First-principles data

interstitial H in amorphous InGaZnO4 of low density (5.53 g/cm³), mean over samples by HISS (remark: a learned potential made the glass; not checked against measurements) => conduction band minimum minus the (+1/-1) transition level from the lowest formation energy over sites in each charge state (only the hydride included for -1) -0.42 eV